Calculated properties

We ran r2SCAN on tetragonal LuCaC4 [I41/amd, no. 141] and found that its minimum principal-axis plasma energy ħω_p,min is 3.32 eV, its flat-surface solar absorptance is 35 %, its LSPR quality factor −ε′/ε″ (λ = 633 nm) is 3.32, its R at 633 nm is 77 % and its daylight transmittance at a film thickness of 10 nm is 92 %.
We ran r2SCAN on hexagonal Rb2Cs [P63/mmc, no. 194] (wavelength: 633, thickness: 10) and found that its minimum principal-axis plasma energy ħω_p,min is 3.17 eV, its intermediate-to-maximum principal plasma frequency ratio is 1, its spectral width of the transparent region above the lowest plasmon frequency is 13.09 eV, its R at 633 nm is 72 %, its LSPR quality factor −ε′/ε″ (λ = 633 nm) is 2.78 and its color coordinate L* is 85.